| formula | case | functional | remark | C_Q (e²qQ/h) of ¹⁷O [MHz] |
|---|---|---|---|---|
| amorphous InGaZnO₄ | O atom (bonded to 2 In and 1 Ga; 3.91 Å from the defect) at interstitial H (charge -1; as H on metal; nearest metals In at 1.8 Å, Zn at 2.0 Å, Ga at 2.9 Å, Ga at 3.0 Å and Ga at 3.2 Å) | HSE06 on r²SCAN geometries | such values missed their lab check; a learned potential made the glass; usually not the lowest form at this charge; includes a lasting rearrangement of the glass | -5.38 |